Simulation summary

gaseous WI6
functional: PBE0-D3(BJ)
R(W-I), central atom-ligand: 2.678 Å
IAO charge on the central W: 0.78 e
QTAIM charge on the central W: 1.66 e

Mo2N (space group I4_1/amd), Cu diffusion by exchange with a vacancy, Mo sublattice, paired with V_Mo, rich limits at the elemental references or the onset of spontaneous vacancy formation, other compounds not considered
functional: PBEsol on r2SCAN geometries
remark: the same calculation in r2SCAN missed its lab check; the host's order may not be its lowest; the perfect host can distort, which makes this less sure; may not be converged with the cell's size; diffusion in real samples may be far faster
Q with thermal equilibrium vacancies (Mo-rich limit): 3.24 eV
Q with thermal equilibrium vacancies (N-rich limit): 2.95 eV

clean Mo(110) surface, surface Mo atom (bonded to 10 Mo, and to F of the adsorbate; level with the adsorbate-free surface's top heavy atom; one of 8 alike) beside the adsorbed product of the step WF5* → WF4* + F* (earlier: WF6 dissociates at its bond to F), adsorbed at an areal density of 0.89/nm²
functional: PBEsol ΔSCF on r2SCAN+rVV10 geometries
remark: its lab check passed, but had no case like this; the product may have lower forms
binding energy of the Mo 3d5/2 photoemission line (zero at the Fermi level, calibrated using one measured line): 227.86 eV
EB(Mo 3d5/2) − EB(substrate Mo 3d5/2): -0.04 eV

substitutional Cu on one Si site 1.9 Å below the Si-terminated NbSi2(10-12) surface
functional: r2SCAN+rVV10 on rescaled rev-vdW-DF2 geometries
remark: the same calculation in rev-vdW-DF2 missed its lab check on pure metals
E_f(Cu_Si) with respect to solid Cu and Si: 1.59 eV
energy change on moving the impurity to this site from an equivalent site 4.1 Å below the surface: -0.01 eV

surface reaction TiI4(ads) + AlI3(ads) → AlI4(ads) + TiI3(ads) on Al-terminated Al3Ti(110)
functional: harmonic transition-state theory on r2SCAN+rVV10//rev-vdW-DF2
remark: the same calculation in rev-vdW-DF2 missed its lab check on barriers; may include the slab's own magnetism; the program warned about an electronic state; close to its periodic image, so may depend on the cell's size; only an estimate, as no saddle converged; further bonds break past the saddle
common logarithm of the rate constant of the forward reaction in s⁻¹ per site, at 200 °C and unit coverages: -4.5
common logarithm of the rate constant of the forward reaction in s⁻¹ per site, at 300 °C and unit coverages: -1.4
common logarithm of the rate constant of the forward reaction in s⁻¹ per site, at 400 °C and unit coverages: 0.8

amorphous Si3N4 with surface densities of 4.3 NH2 and 4.3 NH per nm², tricarbonyl(trimethylenemethane)ruthenium adsorbed on a full inhibitor layer of pivalic acid (bound by tBuCOOH + NH2* → C5H9O2* + NH3; 3.4 per nm²), less one molecule per cell,, 10 Pa gas pressure, 1.16 nm² cell
functional: transition-state theory on rev-vdW-DF2//r2SCAN+rVV10
remark: not checked against measurements; one patch of a glass that a learned potential made; the slab has a lower form; with estimated vibrations
log10 of the fractional coverage of physisorbed or chemisorbed intact molecules in equilibrium with the gas at 250 °C, not counting reactions: -8.4

reaction Ir(MeCp)(cod)* → Ir(cod)* + (MeCp)* on Ir(111), cod: 1,5-cyclooctadiene
functional: rev-vdW-DF2
remark: the saddle is mainly another motion than the bond's breaking
TS Ir···C distance (bond cleavage): 2.15 Å
magnitude of the imaginary frequency at the transition state in the rigid-slab approximation: 45 cm⁻¹
net QTAIM charge on the adsorbate in the transition state: 0.35 e
ZPE correction to the forward barrier: -0.04 eV

non-polar orthorhombic (Pbcn) HfO2 with Ce on 12.5% of the cation sites, with the dopants clustered on neighbouring sites, stress-free, Hf28Ce4O64 cell
functional: r2SCAN meta-GGA
shortest edge length of the pseudo-cubic unit cell: 4.986 Å
intermediate pseudocubic lattice parameter: 5.252 Å
longest cell edge in the pseudocubic setting: 5.724 Å

(111) surface of silicon with one F atop every top-layer Si atom, etch step (*Si)3Si• + CH3F(g) → (*Si)3SiF + CH3(g) (the dangling bond taking F from CH3F), 1.15 nm² surface cell
functional: r2SCAN+rVV10
remark: its electronic state is in doubt
Si-F separation at the saddle point (bond formed in the reaction): 1.79 Å
r(F-C) at the TS, bond broken: 1.69 Å
lower bound on the imaginary-mode wavenumber of the transition state: 830 cm⁻¹

dissociation of adsorbed CHNH2 into adsorbed CNH2 and H on Si/Ti-terminated C54 TiSi2(131) (a < b < c setting)
functional: rev-vdW-DF2
remark: this method missed its lab check
activation barrier relative to the adsorbed reactant: 0.74 eV

CaF2 (space group Fm-3m), brittle cleavage parallel to the (110) crystallographic plane, fluorite-type structure, with a stepped cut in a cell of 3.84 × 10.87 Å
functional: r2SCAN+rVV10 on r2SCAN geometries
remark: not checked against measurements
relaxed work of separation W_sep for the lowest-energy structure found with r2SCAN (both surfaces combined): 1.576 J/m²

gas-phase reaction Cu(nacnac)(thf) → Cu(nacnac) + THF, nacnac: N,N'-dimethyl-2,4-pentanediiminato, thf: tetrahydrofuran
functional: PBE0-D3(BJ)
remark: this method missed its lab check
bond dissociation enthalpy, ΔH_298: 42.3 kJ/mol
ΔrS(298 K, 1 bar): 155 J/(mol K)

amorphous-phase Al3Ta, rapidly cooled from the liquid state
functional: DFT (PBEsol)
remark: a learned potential made the glass
shortest Ta–Ta nearest-neighbor distance: 2.56 Å
shortest Ta–Al distance: 2.58 Å
shortest Al–Al nearest-neighbor distance: 2.50 Å

gaseous RuI2(CO)2, name: dicarbonyldiiodoruthenium
functional: PBE0-D3(BJ)//ωB97X-D3(BJ)
remark: not checked against measurements
IE_v: 8.42 eV
adiabatic IP: 8.42 eV
adiabatic electron affinity EA_ad: 3.10 eV

rock-salt AlN co-doped with 12.5 at.% Mg and 12.5 at.% Hf (cation basis), stress-free, Al36Mg6Hf6N48 SQS supercell, one configuration
functional: DFT-LDA
remark: not checked against measurements
lattice parameter a: 4.129 Å

m-HfO2, Si_Hf-Si_Hf pair, C1 geometry, q = -2
functional: PBEsol at r2SCAN's lattice
⟨d(Si–O)⟩ (4 neighbors, defect Si with the smaller minimum Si–O distance): 1.691 Å
⟨d(Si–O)⟩ (3 neighbors, defect Si with the larger minimum Si–O distance): 1.796 Å

gaseous APTES, name: (3-aminopropyl)triethoxysilane
functional: ωB97X-D3(BJ)
net Hirshfeld charge on the NH2 fragment: -0.06 e
least positive Hirshfeld (stockholder) charge carried by any one CH2 group: -0.08 e
maximum Hirshfeld partial charge among the CH2 groups: 0.10 e
Si Hirshfeld charge: 0.50 e
partial charge per O atom (Hirshfeld): -0.26 e
q_Hirshfeld per CH3 group: 0.02 e

vacancy-compensated Co-doped Pca2₁ Hf0.5Zr0.5O2, Co on 3.12% of cation sites and vacancies on 1.56% of O sites, at zero stress, single quasirandom Zr16Hf15CoO63 supercell without domain walls, tensor axes: 1 long axis, 3 along P (P = 0 in fluorite)
functional: r2SCAN meta-GGA
remark: not checked against measurements
piezoelectric strain constant d33: -1.4 pm/V
piezoelectric strain constant d31: -3.6 pm/V
piezoelectric strain constant d32: -2.6 pm/V
piezoelectric strain constant d15: -3.6 pm/V
piezoelectric strain constant d24: 7.8 pm/V
d33,f piezo coefficient of a clamped thin film (c-axis direction): -3.23 pm/V

gas-phase silylation Rh(C2H4)2(acac) + Si2H6 → Rh(C2H4)2(SiH3) + SiH3OC(CH3)(CHC(CH3)(O)), acac: acetylacetonate
functional: ωB97X-D3(BJ)
S(TS) − ΣS(isolated starting reactants) at 298 K and 1 bar for step 1 of 2 on the singlet path: -176.3 J/(mol K)
zero-point energy contribution to the transition-state enthalpy relative to the separated reactants (singlet pathway, step 1 of 2): 8.6 kJ/mol

Nb-substituted InGaZnO4 (R3m, 25% of the Ga sublattice, 3.1×10²¹ cm⁻³), crystal with Ga and Zn in separate layers, periodic array of neutral dopants, at the undoped r2SCAN lattice, a competing form, site symmetry m
functional: r2SCAN meta-GGA
remark: not checked against measurements
energy relative to the preferred form with site symmetry m: 0.04 eV
mean nearest-neighbour distance of niobium: 1.990 Å
min. NN distance of Nb: 1.917 Å
max. Nb NN distance: 2.078 Å
displacement Δr of Nb relative to the host lattice site: 0.12 Å
magnetic moment per dopant atom: 1.13 μ_B

NiAl (space group Pm-3m), (111) surface plane, Ni site 1.36 Å under the highest surface atom, stepped slab, 16.5 Å thick, 4.05 × 7.01 Å² cell
functional: r2SCAN meta-GGA
Bader charge: -1.98 e
shortest Ni-Al interatomic distance: 2.445 Å

Si–N bond cleavage in the silicon oxynitride cluster model Si(NHSiH3)(OSiH3)(OH)-NHSiH3 by HF in aqueous solution, with 3 extra explicit water molecules and 1 M etchant, via an associative route
functional: ωB97M-V/SMD//B3LYP-D4
remark: this method missed its lab check
Gibbs free energy of the reactant complex relative to the separated reactants at 25 °C: 38.8 kJ/mol
Gibbs free energy change at 25 °C from the separated reactants to transition state 1 (Si-F bond-forming step): 51.8 kJ/mol
relative Gibbs energy of intermediate 1 (adduct, 25 °C, separated reactants = 0): -7.5 kJ/mol
ΔG(separated reactants → adduct Int2) at 25 °C: -7.8 kJ/mol
ΔG(isolated reactants → transition state 2) for cleavage of the Si–N bond at 25 °C: 0.9 kJ/mol
G(product complex) − G(separated reactants) at 25 °C: -15.2 kJ/mol

isolated neutral Pd–Ba atom pair, lowest-energy state found, classical scattering from the repulsive branch, as a function of c.m. collision energy
functional: scalar-relativistic LDA
remark: not checked against measurements
cross section for momentum transfer at an energy of 100 eV: 5.15 Å²
cross section for momentum transfer at an energy of 300 eV: 3.47 Å²
cross section for momentum transfer at an energy of 1000 eV: 2.01 Å²
cross section for momentum transfer at an energy of 3000 eV: 1.09 Å²

Al(CH3) adsorbate layer on the Al-terminated (110) surface of γ-TiAl, surface cell area 1.37 nm²
functional: optB88-vdW//rev-vdW-DF2
remark: not checked against measurements; at best metastable in rev-vdW-DF2
E_form per adsorbate (mean, 10.2 nm⁻², reference states Al(s), CH4(g), H2(g)): 0.23 eV
E_form per adsorbate (mean, 11.0 nm⁻², reference states Al(s), CH4(g), H2(g)): 0.39 eV

SiH3Cl(a) → SiH3(a) + Cl(a) on the Si-terminated (111) face of NiSi2
functional: harmonic transition-state theory on rev-vdW-DF2
remark: this method missed its lab check on barriers
decadic logarithm of the forward rate coefficient in s⁻¹ at 200 °C: 5.9
decadic logarithm of the forward rate coefficient in s⁻¹ at 300 °C: 6.9
decadic logarithm of the forward rate coefficient in s⁻¹ at 400 °C: 7.5
log10 of the reverse rate constant in s⁻¹ at 300 °C, per site at unit coverages: -0.7
log10 γ at 300 °C, γ = reaction probability per gas-surface collision: -5.8

In-Ga-Zn oxide (amorphous, 4:2:3 metal atomic ratio), O atom (bonded to 1 In and 2 Ga; 2.52 Å from the defect) at an O vacancy holding two H (charge 0; as two H on metals; the missing O was bonded to 2 In and 2 Ga; nearest metals Ga at 1.7 Å, Ga at 2.2 Å, In at 2.4 Å, In at 2.4 Å and Zn at 3.6 Å)
functional: HSE06 on r2SCAN geometries
remark: such values missed their lab check; a learned potential made the glass; the sign means little, as η is near 1
¹⁷O QCC (C_Q): 4.44 MHz

gas-phase dissociative ionization e⁻ + ZnCl(acac) → Zn(acac) + Cl⁺ + 2 e⁻, acac: acetylacetonato
functional: B2GP-PLYP-D3(BJ)//ωB97X-D3(BJ)
remark: not checked against measurements
thermochemical threshold Eth(0 K): 17.43 eV

dissociative electron capture by gaseous SiH2FBr to give SiH2Br⁻ and atomic fluorine
functional: ωB97M-V//ωB97X-D3(BJ)
remark: not checked against measurements
thermochemical threshold Eth(0 K): 4.46 eV

CsAuCl3 (space group Pm-3m), structure optimized with r2SCAN
functional: r2SCAN + Boltzmann transport with a constant mean free path
remark: this method missed its lab check; without dispersion, so weakly bound layers or chains may lie too far apart
apparent carrier concentration from the magnitude of the mean Hall coefficient at 295 K: 1.26 ×10²² cm⁻³
295 K Hall mobility per nm of MFP: 1.63 cm2/V·s

reaction of adsorbed CoCl with adsorbed H to give adsorbed Co and adsorbed HCl on Al/Co-terminated CoAl(110)
functional: r2SCAN+rVV10//rev-vdW-DF2
remark: the same calculation in rev-vdW-DF2 missed its lab check; the energy of spin polarization is rev-vdW-DF2's; the program warned about an electronic state; may be too high, as its change with spin is borrowed; no saddle was found on the path; the slab's lower magnetic state isn't used; the top lies below the separated reactants or products
activation energy along the proposed path, from separately adsorbed reactants: 2.20 eV

As dangling bond (backed by one Al, one Ga and one In) near the interface of Al2O3 on As-terminated In0.5Ga0.5As(001), 1.0 Å into the In0.5Ga0.5As from interface 2, the lower As-terminated (001) face of In0.5Ga0.5As against Al2O3, total charge 0, reaction: As-H + HF → As-F + H2
functional: HSE06 hybrid DFT
remark: one path at one site in one model; an end point may not be fully relaxed; the path dips below its start; not checked against measurements
energy of reaction (final minus initial state): 0.94 eV

ZnO (space group P63mc), Be on Zn's site at the inversion domain boundary of the type IDB* on (10-10), charge 0
functional: r2SCAN meta-GGA
beryllium Bader net charge at the nearest site to the fault plane: 1.77 e
shortest interatomic distance from Be at the site adjacent to the fault plane (closest site): 1.698 Å
Bader charge of Be far from the fault: 1.77 e
shortest bond length of Be in the bulk-like region away from the fault: 1.698 Å
relaxation volume at a bulk-like site far from the fault plane: -12.5 Å3